Relaxed structures from a DFT study of Mn substituting for Ni at the coincidence interface of NiAl(110) with N-terminated wurtzite AlN(000-1)

They can include metastable forms and reference structures, such as a clean host or a free molecule. Learned potentials proposed many of the starting structures, and made any amorphous part.

A periodic cell (Al98MnN44Ni53, net moment 4.4 μB), relaxed in r2SCAN with the first 38 atoms held:
196
Lattice="0 8.0993 0 -11.4542 0 0 0.2327 -0.3445 24.4566" pbc="T T T"
N -10.831 3.317 20.547
N -6.683 7.758 20.545
N -9.78 0.406 20.621
N -1.451 1.138 20.65
N -4.585 1.871 20.622
N -7.696 2.583 20.568
N -2.509 4.079 20.589
N -5.62 4.825 20.615
N -8.712 5.543 20.612
N -0.382 6.274 20.596
N -3.549 7.023 20.559
Al -2.155 5.847 21.09
Al -3.206 0.655 21.216
Al -6.334 1.389 21.159
Al -9.443 2.183 21.192
Al -1.115 2.923 21.241
Al -10.458 5.036 21.162
Al -5.301 6.611 21.161
Al -0.059 -0.08 21.291
Al -4.247 3.633 21.283
Al -7.349 4.309 21.256
Al -8.4 7.311 21.261
Ni -6.362 7.704 23.45
Ni -9.267 3.592 23.529
Ni -3.523 7.71 23.565
Al -10.706 1.596 23.739
Al -7.821 1.606 23.709
Al -4.938 1.633 23.685
Al -2.098 1.623 23.724
Ni -6.432 3.643 23.675
Ni -0.684 3.629 23.657
Ni -3.584 3.658 23.727
Al -7.819 5.661 23.746
Ni -9.199 7.661 23.707
Ni -0.631 7.693 23.741
Al -10.674 5.668 23.791
Al -4.978 5.652 23.759
Al -2.094 5.662 23.805
Al -10.916 3.971 1.222
Al -8.077 3.972 1.223
Al -8.025 8.028 1.217
Al -5.212 8.041 1.172
Al -2.363 8.035 1.227
Ni -9.481 1.928 1.261
Ni -0.917 1.947 1.29
Ni -6.622 1.976 1.26
Ni -3.782 1.977 1.291
Al -5.212 3.985 1.264
Al -2.338 3.985 1.254
Ni -9.463 6.002 1.321
Ni -6.635 5.989 1.329
Ni -3.796 6.013 1.297
Ni -0.894 6.008 1.296
Al -10.91 8.024 1.264
Ni -6.612 8.031 3.232
Ni -3.782 8.028 3.238
Al -10.945 1.952 3.269
Al -8.062 1.952 3.262
Al -5.189 1.956 3.268
Al -2.35 1.954 3.287
Ni -9.506 3.975 3.251
Ni -6.628 3.984 3.303
Ni -3.766 3.979 3.319
Ni -0.921 3.969 3.271
Al -10.94 5.997 3.306
Al -8.065 6.001 3.319
Al -5.196 6.003 3.314
Al -2.342 6 3.306
Ni -9.492 8.027 3.28
Ni -0.932 8.024 3.269
Ni -9.53 1.941 5.235
Ni -6.597 1.959 5.224
Al -10.957 -0.072 5.276
Al -2.368 -0.073 5.305
Ni -0.949 1.948 5.299
Ni -3.767 1.964 5.305
Al -10.959 3.98 5.294
Al -8.089 3.979 5.281
Al -5.19 3.978 5.342
Ni -9.536 6.009 5.336
Ni -6.617 5.968 5.332
Ni -3.76 5.989 5.336
Al -8.038 8.015 5.258
Al -5.197 8.019 5.287
Al -2.339 3.981 5.358
Ni -0.928 6.019 5.352
Ni -9.496 -0.076 7.217
Al -8.047 1.948 7.154
Ni -3.802 -0.057 7.33
Ni -0.919 -0.056 7.293
Al -10.977 1.984 7.287
Al -5.233 1.962 7.305
Ni -9.513 3.959 7.272
Ni -6.688 3.998 7.328
Al -8.1 6.002 7.321
Ni -6.613 7.986 7.297
Al -2.364 1.953 7.387
Ni -3.78 3.979 7.44
Ni -0.918 3.968 7.387
Al -10.942 5.945 7.405
Al -5.202 5.999 7.374
Al -2.33 5.99 7.404
Ni -9.427 1.925 9.06
Al -10.804 -0.055 9.202
Al -8.069 0.035 9.234
Ni -6.784 2.054 9.204
Al -2.329 -0.082 9.264
Al -5.281 -0.06 9.364
Ni -0.799 1.809 9.442
Ni -3.986 1.961 9.416
Ni -10.865 3.893 9.385
Al -2.3 3.895 9.42
Al -8.273 3.998 9.393
Al -5.355 4.037 9.367
Ni -9.496 6.098 9.445
Ni -6.761 6.087 9.385
Ni -3.749 5.967 9.462
Ni -0.791 6.02 9.56
Ni -3.633 -0.152 11.159
Al -10.161 2.305 11.19
Mn -0.697 -0.09 11.327
Al -5.777 1.957 11.282
Ni -0.903 3.396 11.335
Ni -4.024 3.861 11.304
Ni -6.866 4.356 11.281
Al -10.729 5.237 11.309
Al -5.233 6.119 11.346
Al -8.111 6.499 11.314
Al -2.669 1.912 11.434
Al -2.315 5.733 11.41
N -9.499 2.164 12.998
N -8.35 7.259 13.044
N -3.143 0.771 13.087
N -6.247 1.457 13.065
N -0.087 -0.037 13.219
N -7.352 4.379 13.204
N -10.476 5.169 13.192
N -5.261 6.578 13.202
N -1.135 2.937 13.277
N -4.202 3.664 13.29
N -2.141 5.88 13.285
Al -9.762 0.386 13.622
Al -7.711 2.617 13.602
Al -10.834 3.382 13.728
Al -3.517 7.089 13.734
Al -6.625 7.796 13.663
Al -1.4 1.174 13.821
Al -4.545 1.919 13.785
Al -2.487 4.119 13.817
Al -5.61 4.804 13.775
Al -8.713 5.537 13.781
Al -0.401 6.325 13.818
N -9.754 0.39 15.554
N -7.696 2.59 15.553
N -10.793 3.344 15.631
N -3.524 7.059 15.642
N -6.655 7.776 15.579
N -1.44 1.138 15.684
N -4.558 1.867 15.659
N -2.479 4.095 15.71
N -5.608 4.817 15.668
N -8.726 5.553 15.651
N -0.388 6.289 15.694
Al -0.037 -0.043 16.226
Al -6.322 1.423 16.189
Al -9.42 2.138 16.18
Al -1.096 2.905 16.235
Al -4.232 3.638 16.239
Al -7.352 4.344 16.198
Al -10.462 5.097 16.24
Al -2.149 5.858 16.242
Al -5.281 6.585 16.195
Al -8.391 7.319 16.195
Al -3.185 0.697 16.261
N -0.059 -0.019 18.125
N -3.193 0.723 18.145
N -6.32 1.445 18.09
N -9.436 2.163 18.081
N -1.112 2.914 18.123
N -4.248 3.653 18.13
N -7.362 4.376 18.102
N -10.47 5.119 18.128
N -2.153 5.874 18.139
N -5.29 6.602 18.096
N -8.411 7.333 18.092
Al -9.774 0.421 18.718
Al -1.44 1.164 18.737
Al -4.582 1.903 18.713
Al -7.7 2.623 18.675
Al -10.817 3.351 18.67
Al -2.499 4.098 18.694
Al -5.622 4.84 18.703
Al -8.72 5.574 18.703
Al -0.39 6.318 18.694
Al -3.547 7.058 18.674
Al -6.67 7.786 18.66

A periodic cell (Al98MnN44Ni53, net moment 3.7 μB), relaxed in r2SCAN with the first 38 atoms held:
196
Lattice="0 8.0993 0 -11.4542 0 0 0.2327 -0.3445 24.4566" pbc="T T T"
N -10.831 3.317 20.547
N -6.683 7.758 20.545
N -9.78 0.406 20.621
N -1.451 1.138 20.65
N -4.585 1.871 20.622
N -7.696 2.583 20.568
N -2.509 4.079 20.589
N -5.62 4.825 20.615
N -8.712 5.543 20.612
N -0.382 6.274 20.596
N -3.549 7.023 20.559
Al -2.155 5.847 21.09
Al -3.206 0.655 21.216
Al -6.334 1.389 21.159
Al -9.443 2.183 21.192
Al -1.115 2.923 21.241
Al -10.458 5.036 21.162
Al -5.301 6.611 21.161
Al -0.059 -0.08 21.291
Al -4.247 3.633 21.283
Al -7.349 4.309 21.256
Al -8.4 7.311 21.261
Ni -6.362 7.704 23.45
Ni -9.267 3.592 23.529
Ni -3.523 7.71 23.565
Al -10.706 1.596 23.739
Al -7.821 1.606 23.709
Al -4.938 1.633 23.685
Al -2.098 1.623 23.724
Ni -6.432 3.643 23.675
Ni -0.684 3.629 23.657
Ni -3.584 3.658 23.727
Al -7.819 5.661 23.746
Ni -9.199 7.661 23.707
Ni -0.631 7.693 23.741
Al -10.674 5.668 23.791
Al -4.978 5.652 23.759
Al -2.094 5.662 23.805
Al -10.908 3.977 1.221
Al -8.07 3.978 1.223
Al -8.016 8.032 1.22
Al -5.203 8.045 1.18
Al -2.358 8.04 1.232
Ni -9.473 1.933 1.263
Ni -6.616 1.98 1.262
Ni -3.778 1.983 1.289
Ni -0.911 1.953 1.29
Al -5.206 3.991 1.265
Al -2.334 3.991 1.254
Ni -9.456 6.009 1.323
Ni -6.627 5.995 1.334
Ni -3.791 6.018 1.3
Ni -0.891 6.013 1.303
Al -10.905 8.029 1.265
Ni -9.49 3.989 3.247
Ni -6.601 8.042 3.245
Al -10.929 1.965 3.267
Al -8.05 1.963 3.265
Al -5.18 1.967 3.272
Al -2.339 1.966 3.284
Ni -6.617 3.995 3.303
Ni -3.755 3.991 3.315
Ni -0.909 3.984 3.269
Al -10.927 6.011 3.309
Al -8.051 6.016 3.324
Al -5.182 6.018 3.324
Al -2.334 6.015 3.314
Ni -9.479 8.038 3.282
Ni -3.768 8.044 3.256
Ni -0.92 8.039 3.274
Ni -9.513 1.959 5.238
Ni -6.589 1.969 5.231
Al -10.936 -0.054 5.285
Al -8.038 -0.066 5.279
Al -5.17 -0.063 5.31
Al -2.346 -0.057 5.324
Ni -3.746 1.981 5.299
Ni -0.923 1.969 5.283
Al -10.936 3.998 5.294
Al -8.07 3.997 5.284
Al -5.178 3.999 5.336
Ni -9.518 6.028 5.339
Ni -6.603 5.997 5.341
Al -2.316 4.003 5.358
Ni -3.739 6.008 5.367
Ni -0.906 6.035 5.351
Al -8.041 1.969 7.171
Ni -9.517 -0.056 7.276
Ni -6.604 -0.081 7.303
Ni -0.878 -0.043 7.315
Al -10.951 1.999 7.287
Al -5.217 1.982 7.285
Al -2.304 1.98 7.348
Ni -9.489 3.978 7.278
Ni -6.665 4.022 7.328
Al -8.078 6.03 7.321
Ni -3.744 -0.016 7.421
Ni -3.774 3.99 7.429
Ni -0.87 4.003 7.396
Al -10.908 5.98 7.402
Al -5.18 6.032 7.378
Al -2.309 6.024 7.406
Ni -9.436 1.954 9.085
Al -8.064 0.07 9.247
Ni -6.738 2.08 9.203
Al -5.314 -0.056 9.378
Al -2.176 -0.107 9.383
Al -10.826 -0.033 9.35
Ni -0.829 1.92 9.405
Ni -10.794 3.935 9.4
Al -8.246 4.013 9.395
Al -2.284 4.028 9.391
Al -5.346 4.099 9.38
Ni -9.453 6.128 9.42
Ni -6.743 6.105 9.393
Mn -3.835 1.981 9.507
Ni -0.764 5.978 9.496
Ni -3.74 6.055 9.477
Ni -3.691 0.014 11.167
Al -10.322 2.19 11.197
Ni -0.897 3.652 11.243
Ni -0.63 -0.059 11.301
Al -5.8 1.933 11.312
Ni -3.966 3.793 11.281
Ni -6.857 4.38 11.286
Al -10.717 5.398 11.303
Al -8.092 6.515 11.313
Al -2.227 5.944 11.406
Al -5.198 6.136 11.359
Al -2.337 1.884 11.606
N -9.547 2.154 12.978
N -8.36 7.251 13.046
N -3.154 0.751 13.148
N -6.276 1.451 13.084
N -0.095 -0.052 13.205
N -1.203 2.877 13.163
N -7.369 4.369 13.193
N -10.501 5.16 13.182
N -5.272 6.569 13.209
N -4.227 3.657 13.269
N -2.166 5.876 13.289
Al -9.787 0.373 13.61
Al -7.751 2.61 13.592
Al -10.879 3.369 13.688
Al -6.64 7.786 13.673
Al -1.392 1.104 13.847
Al -4.552 1.91 13.784
Al -2.516 4.115 13.786
Al -5.628 4.793 13.775
Al -8.734 5.526 13.773
Al -0.421 6.331 13.799
Al -3.534 7.082 13.758
N -7.721 2.585 15.546
N -9.768 0.381 15.55
N -10.829 3.335 15.596
N -8.742 5.543 15.644
N -6.668 7.767 15.585
N -1.446 1.129 15.698
N -4.575 1.863 15.661
N -2.487 4.081 15.686
N -5.623 4.808 15.667
N -0.403 6.284 15.686
N -3.54 7.046 15.66
Al -0.044 -0.056 16.232
Al -6.34 1.42 16.185
Al -9.445 2.133 16.166
Al -1.113 2.898 16.239
Al -4.242 3.631 16.234
Al -7.369 4.336 16.195
Al -10.482 5.088 16.223
Al -2.159 5.845 16.236
Al -5.296 6.575 16.202
Al -8.407 7.31 16.192
Al -3.201 0.691 16.261
N -0.066 -0.026 18.128
N -3.201 0.719 18.146
N -6.331 1.442 18.088
N -9.45 2.161 18.072
N -1.12 2.91 18.123
N -4.253 3.65 18.126
N -7.371 4.372 18.1
N -10.478 5.111 18.117
N -2.159 5.865 18.136
N -5.3 6.597 18.1
N -8.421 7.329 18.09
Al -9.781 0.418 18.716
Al -1.448 1.158 18.736
Al -4.59 1.9 18.711
Al -7.711 2.619 18.672
Al -10.825 3.348 18.67
Al -2.507 4.094 18.696
Al -5.63 4.835 18.703
Al -8.729 5.569 18.7
Al -0.396 6.31 18.692
Al -3.553 7.052 18.672
Al -6.679 7.783 18.659

A periodic cell (Al98MnN44Ni53, net moment 4.1 μB), relaxed in r2SCAN with the first 38 atoms held:
196
Lattice="0 8.0993 0 -11.4542 0 0 0.2327 -0.3445 24.4566" pbc="T T T"
N -10.831 3.317 20.547
N -6.683 7.758 20.545
N -9.78 0.406 20.621
N -1.451 1.138 20.65
N -4.585 1.871 20.622
N -7.696 2.583 20.568
N -2.509 4.079 20.589
N -5.62 4.825 20.615
N -8.712 5.543 20.612
N -0.382 6.274 20.596
N -3.549 7.023 20.559
Al -2.155 5.847 21.09
Al -3.206 0.655 21.216
Al -6.334 1.389 21.159
Al -9.443 2.183 21.192
Al -1.115 2.923 21.241
Al -10.458 5.036 21.162
Al -5.301 6.611 21.161
Al -0.059 -0.08 21.291
Al -4.247 3.633 21.283
Al -7.349 4.309 21.256
Al -8.4 7.311 21.261
Ni -6.362 7.704 23.45
Ni -9.267 3.592 23.529
Ni -3.523 7.71 23.565
Al -10.706 1.596 23.739
Al -7.821 1.606 23.709
Al -4.938 1.633 23.685
Al -2.098 1.623 23.724
Ni -6.432 3.643 23.675
Ni -0.684 3.629 23.657
Ni -3.584 3.658 23.727
Al -7.819 5.661 23.746
Ni -9.199 7.661 23.707
Ni -0.631 7.693 23.741
Al -10.674 5.668 23.791
Al -4.978 5.652 23.759
Al -2.094 5.662 23.805
Al -10.914 3.972 1.224
Al -8.078 3.973 1.226
Al -8.023 8.03 1.223
Al -5.209 8.042 1.181
Al -2.361 8.037 1.232
Ni -9.48 1.929 1.266
Ni -0.915 1.949 1.295
Ni -6.621 1.977 1.268
Ni -3.779 1.979 1.297
Al -5.21 3.986 1.266
Al -2.334 3.986 1.257
Ni -9.463 6.005 1.324
Ni -6.634 5.991 1.331
Ni -3.793 6.014 1.297
Ni -0.892 6.01 1.3
Al -10.909 8.027 1.267
Ni -6.612 8.032 3.248
Al -10.944 1.956 3.278
Al -8.063 1.953 3.272
Al -5.184 1.956 3.277
Al -2.343 1.957 3.297
Ni -9.507 3.977 3.258
Ni -6.63 3.984 3.303
Ni -3.756 3.981 3.317
Ni -0.915 3.978 3.282
Al -10.936 6 3.312
Al -8.066 6.005 3.322
Al -5.19 6.006 3.315
Al -2.337 6.004 3.31
Ni -9.495 8.03 3.288
Ni -3.771 8.03 3.257
Ni -0.926 8.028 3.276
Ni -6.593 1.949 5.234
Al -10.954 -0.073 5.298
Al -2.354 -0.072 5.328
Ni -9.539 1.939 5.251
Ni -0.943 1.948 5.314
Ni -3.749 1.966 5.321
Al -10.96 3.979 5.321
Al -8.086 3.979 5.285
Al -5.194 3.978 5.325
Ni -9.54 6.007 5.343
Ni -6.615 5.981 5.324
Ni -3.746 5.988 5.337
Al -8.055 8.017 5.279
Al -5.177 8.022 5.304
Al -2.319 3.981 5.376
Ni -0.92 6.015 5.354
Al -8.042 1.95 7.156
Ni -9.534 -0.077 7.283
Ni -6.608 -0.096 7.29
Ni -0.903 -0.076 7.336
Al -10.987 1.98 7.314
Al -5.221 1.963 7.313
Ni -9.501 3.957 7.284
Ni -6.674 4.002 7.325
Al -8.081 6.013 7.306
Ni -3.755 -0.047 7.388
Al -2.343 1.958 7.417
Ni -3.808 3.977 7.377
Al -10.924 5.955 7.423
Al -5.195 6.013 7.356
Al -2.334 5.999 7.406
Ni -0.892 3.979 7.478
Ni -9.424 1.945 9.051
Al -8.056 0.063 9.236
Ni -6.778 2.077 9.213
Al -2.249 -0.074 9.376
Al -10.848 -0.046 9.357
Al -5.298 -0.031 9.352
Ni -3.951 1.949 9.431
Al -8.241 4.019 9.388
Al -5.322 4.032 9.369
Al -2.442 3.957 9.374
Ni -3.808 6.045 9.447
Ni -9.405 6.148 9.395
Ni -6.711 6.088 9.366
Ni -0.806 1.94 9.523
Ni -10.768 3.953 9.495
Ni -0.851 5.931 9.493
Ni -3.764 -0.106 11.181
Al -10.063 2.229 11.184
Ni -0.664 -0.124 11.29
Al -5.75 1.951 11.288
Ni -3.96 3.82 11.317
Ni -6.836 4.336 11.274
Al -10.697 5.642 11.274
Al -8.047 6.506 11.3
Al -2.564 1.797 11.42
Mn -0.896 3.638 11.351
Al -2.311 5.997 11.387
Al -5.227 6.088 11.354
N -9.491 2.16 12.999
N -8.344 7.256 13.034
N -3.156 0.769 13.101
N -6.247 1.455 13.071
N -10.504 5.174 13.142
N -0.081 -0.04 13.19
N -1.134 2.934 13.221
N -7.358 4.377 13.193
N -5.268 6.574 13.203
N -4.216 3.665 13.292
N -2.159 5.876 13.275
Al -9.772 0.374 13.611
Al -7.702 2.614 13.604
Al -10.813 3.385 13.726
Al -3.526 7.091 13.742
Al -6.627 7.796 13.666
Al -1.387 1.146 13.78
Al -4.542 1.919 13.786
Al -2.508 4.124 13.807
Al -5.62 4.802 13.78
Al -8.726 5.534 13.758
Al -0.421 6.345 13.792
N -9.758 0.388 15.547
N -7.699 2.59 15.552
N -10.798 3.345 15.615
N -8.736 5.55 15.632
N -3.529 7.056 15.646
N -6.658 7.774 15.58
N -1.439 1.139 15.658
N -4.562 1.866 15.661
N -2.479 4.091 15.697
N -5.614 4.817 15.67
N -0.395 6.289 15.678
Al -0.043 -0.044 16.214
Al -6.324 1.423 16.19
Al -9.423 2.134 16.175
Al -1.101 2.899 16.226
Al -4.234 3.636 16.236
Al -7.36 4.345 16.195
Al -10.471 5.102 16.232
Al -2.15 5.855 16.237
Al -5.285 6.584 16.198
Al -8.397 7.315 16.188
Al -3.183 0.698 16.252
N -0.063 -0.02 18.117
N -3.192 0.722 18.14
N -6.323 1.444 18.09
N -9.44 2.163 18.076
N -1.113 2.912 18.115
N -4.248 3.653 18.127
N -7.366 4.377 18.099
N -10.473 5.118 18.121
N -2.154 5.871 18.135
N -5.292 6.602 18.097
N -8.415 7.331 18.087
Al -9.778 0.42 18.715
Al -1.441 1.163 18.736
Al -4.582 1.902 18.711
Al -7.703 2.623 18.674
Al -10.82 3.351 18.668
Al -2.5 4.097 18.693
Al -5.625 4.84 18.703
Al -8.724 5.574 18.703
Al -0.393 6.317 18.692
Al -3.547 7.058 18.672
Al -6.674 7.786 18.66

A slab (Al98MnN44Ni53, net moment 11.2 μB), relaxed in r2SCAN with the first 38 atoms held:
196
Lattice="0 8.0993 0 -11.4542 0 0 0 0 35.66" pbc="T T F"
N -9.78 0.406 13.835
N -4.585 1.871 13.835
N -7.696 2.583 13.781
N -10.831 3.317 13.76
N -2.509 4.079 13.802
N -5.62 4.825 13.829
N -8.712 5.543 13.826
N -0.382 6.274 13.809
N -3.549 7.023 13.772
N -6.683 7.758 13.758
N -1.451 1.138 13.863
Al -2.155 5.847 14.304
Al -3.206 0.655 14.429
Al -6.334 1.389 14.372
Al -9.443 2.183 14.405
Al -10.458 5.036 14.375
Al -5.301 6.611 14.374
Al -1.115 2.923 14.454
Al -4.247 3.633 14.496
Al -7.349 4.309 14.469
Al -8.4 7.311 14.474
Al -0.059 8.02 14.504
Ni -9.267 3.592 16.743
Ni -6.362 7.704 16.664
Ni -3.523 7.71 16.779
Al -7.821 1.606 16.923
Al -4.938 1.633 16.898
Al -2.098 1.623 16.938
Ni -6.432 3.643 16.889
Ni -0.684 3.629 16.87
Ni -3.584 3.658 16.941
Ni -9.199 7.661 16.92
Al -10.706 1.596 16.952
Al -10.674 5.668 17.004
Al -7.819 5.661 16.959
Al -4.978 5.652 16.973
Al -2.094 5.662 17.019
Ni -0.631 7.693 16.954
N -6.326 1.444 6.547
N -4.243 3.665 6.54
N -10.491 5.133 6.515
N -0.078 8.073 6.5
N -3.202 0.723 6.624
N -9.449 2.194 6.629
N -1.124 2.918 6.631
N -7.366 4.394 6.619
N -2.156 5.873 6.639
N -5.283 6.605 6.552
N -8.406 7.347 6.626
Al -9.85 0.407 6.948
Al -1.403 1.105 6.947
Al -4.621 1.937 6.921
Al -5.57 4.859 6.918
Al -0.35 6.331 6.904
Al -6.606 7.796 6.928
Al -7.655 2.588 6.962
Al -10.818 3.434 6.965
Al -2.547 4.087 6.973
Al -8.801 5.559 6.952
Al -3.589 7.039 6.976
N -9.772 0.4 8.892
N -1.465 1.147 8.892
N -4.561 1.859 8.895
N -7.714 2.622 8.901
N -10.828 3.327 8.91
N -2.482 4.087 8.911
N -5.63 4.804 8.892
N -8.729 5.556 8.896
N -0.418 6.29 8.902
N -3.518 7.028 8.92
N -6.675 7.759 8.903
Al -3.197 0.696 9.441
Al -6.317 1.422 9.38
Al -9.447 2.153 9.433
Al -1.122 2.892 9.439
Al -4.247 3.627 9.395
Al -7.361 4.376 9.434
Al -10.489 5.109 9.389
Al -2.142 5.844 9.442
Al -5.292 6.57 9.38
Al -8.406 7.314 9.431
Al -0.08 8.052 9.394
N -6.322 1.446 11.326
N -9.449 2.172 11.346
N -4.25 3.654 11.337
N -10.48 5.123 11.338
N -5.29 6.594 11.326
N -8.425 7.332 11.349
N -0.082 8.081 11.344
N -3.198 0.718 11.366
N -1.13 2.911 11.353
N -7.366 4.388 11.355
N -2.156 5.861 11.37
Al -6.671 7.782 11.837
Al -9.792 0.419 11.903
Al -1.453 1.159 11.92
Al -4.584 1.901 11.886
Al -7.701 2.623 11.862
Al -10.831 3.359 11.855
Al -2.51 4.093 11.883
Al -5.62 4.838 11.889
Al -8.735 5.574 11.894
Al -0.396 6.315 11.871
Al -3.549 7.051 11.851
Ni -9.24 1.586 18.948
Ni -6.389 1.628 18.948
Al -10.67 3.628 18.892
Al -7.84 3.627 18.891
Al -4.981 3.64 18.931
Al -2.097 3.641 18.925
Al -10.669 7.684 18.942
Al -7.789 7.687 18.893
Al -4.977 7.698 18.854
Al -2.121 7.695 18.911
Ni -3.549 1.631 18.977
Ni -0.671 1.609 18.975
Ni -6.404 5.649 19.003
Ni -9.223 5.661 18.996
Ni -3.56 5.671 18.974
Ni -0.65 5.665 18.976
Ni -9.249 3.633 20.93
Ni -0.657 3.638 20.935
Ni -6.39 7.689 20.931
Ni -3.548 7.691 20.932
Al -10.68 1.611 20.964
Al -7.821 1.609 20.963
Al -4.97 1.613 20.966
Al -2.101 1.613 20.97
Ni -6.403 3.638 20.968
Ni -3.536 3.641 20.966
Al -10.679 5.66 20.986
Al -7.824 5.662 21
Al -4.965 5.667 20.986
Al -2.1 5.666 20.976
Ni -9.238 7.686 20.975
Ni -0.667 7.688 20.961
Ni -9.254 1.599 22.981
Ni -6.393 1.619 22.975
Ni -3.539 1.614 22.977
Ni -0.658 1.604 22.98
Al -10.68 3.636 22.983
Al -7.838 3.632 22.984
Al -4.966 3.637 22.988
Al -2.082 3.639 22.979
Ni -6.393 5.646 23.008
Ni -9.258 5.67 23.027
Ni -3.532 5.656 22.997
Ni -0.659 5.669 23.003
Al -10.682 7.685 22.994
Al -7.81 7.686 23.003
Al -4.972 7.685 22.987
Al -2.109 7.685 22.985
Al -10.678 1.629 25.011
Al -7.819 1.607 24.998
Al -4.978 1.617 25.01
Al -2.108 1.611 24.963
Ni -9.237 3.639 25.024
Ni -6.419 3.64 25.017
Ni -3.525 3.643 24.993
Ni -0.647 3.639 25.022
Al -10.684 5.647 25.049
Al -7.818 5.667 25.022
Al -4.974 5.667 25.022
Al -2.095 5.671 25.005
Ni -9.253 7.684 25.047
Ni -3.567 7.688 25.029
Ni -0.641 7.69 25.016
Ni -6.394 7.691 25.062
Ni -0.709 1.612 26.945
Ni -9.266 1.581 26.968
Ni -6.407 1.64 27.023
Ni -3.516 1.603 26.975
Al -4.936 3.651 26.978
Al -2.096 3.656 26.999
Ni -9.2 5.707 27.023
Ni -6.438 5.667 27.046
Ni -3.544 5.698 27.014
Ni -0.676 5.694 27.035
Al -2.102 7.695 26.983
Al -7.855 3.56 27.11
Al -10.65 7.691 27.112
Al -7.821 7.73 27.126
Al -5.031 7.702 27.133
Mn -10.621 3.653 27.159
Al -10.817 1.643 28.945
Ni -6.195 3.72 28.903
Ni -3.498 3.665 28.929
Ni -0.801 3.663 28.948
Ni -3.466 7.71 28.918
Ni -0.761 7.703 28.915
Al -4.915 1.644 29.032
Al -7.928 5.388 29.053
Al -10.705 5.675 29.069
Al -4.921 5.705 29.107
Al -2.128 1.631 29.164
Al -2.114 5.689 29.182
